Computed values

Crystal & Space group & System & Method & Remark & Work function φ [eV] \\
\hline
PtPdSi2 & Pmc21 & (010) surface, 12.2 Å film & PBEsol & - & 4.7 \\
Nb2C & - & (10-10) film, approx. thickness 8 Å, Mo instead of the outermost Nb & RPBE & - & 3.5 \\
NbSSe & P63mc & sheet, 3 layers thick & LDA & doubtful & 6.0 \\
nisbite (NiSb2) & - & (010) slab, 12.5 Å slab & r2SCAN+rVV10 & - & 4.7 \\